Calculated properties

3C-SiC (space group F-43m), Ni on Si's site, 3C polytype, charge -1, spin 3/2, about Td symmetry, nucleus: Si with 4 C at 1.85 to 1.90 Å, 3.07 Å from the atom with the most spin, mean of 12 alike
functional: hybrid DFT (HSE06)
remark: the isotropic part lacks core polarization
²⁹Si A-tensor principal component of least magnitude: 0.13 MHz
²⁹Si A-tensor principal component of second-largest magnitude: 0.39 MHz
²⁹Si principal hyperfine coupling constant of largest magnitude: -0.94 MHz